Calculated properties

Formula, Symmetry, Theory, Remark, Mixing enthalpy with respect to R-3c Y2O3 and R-3c Lu2O3 [meV per atom]
Y3LuO6, R3, DFT-PBE, doubtful: it includes the strain energy of another functional's geometry, -0.147